orthorhombic Mg₃Mn₂O₇ [Cmc2₁] by r2SCAN+U -> enthalpy of formation -2.4 eV per atom
tetragonal Ir₂Si₂Sr [I4/mmm] by r2SCAN -> enthalpy of formation -1.0 eV per atom
Rh3ZnAl2 [P4/mmm], (103) surface by r2SCAN -> electron work function 4.7 eV
orthorhombic Ca₂CrFeO₅ [Pnma], gap: own, wavelength: 248, period: 100, width: 30, height: 150 by r2SCAN+U, with independent particles -> real part of the film's complex refractive index at 248 nm 2.15, extinction coefficient k of the film at 248 nm 0.64